Simulation summary

Fe5Sn [Cmmm]
functional: MVS
density of states within about 0.2 eV of the Fermi energy: 0.700 states/eV per atom
spin polarization near EF: -59.80 %
largest single-site spin moment (m_max): 2.871 μ_B

NbZr2Hf2N5 [R-3m], constrained to the Hf2Ti2NbN5 lattice
functional: DFT-r2SCAN
remark: doubtful
density of states within about 0.2 eV of the Fermi energy: 0.337 states/eV per atom

GaTa2C MAX phase [P63/mmc]
functional: SOGGA
density of states within about 0.2 eV of the Fermi energy: 0.368 states/eV per atom

NiLiC2O6 [R-3]
functional: DFT-PBEsol
density of states within about 0.2 eV of the Fermi energy: 0.479 states/eV per atom
spin polarization near EF: 100 %
largest single-site spin moment (m_max): 0.850 μ_B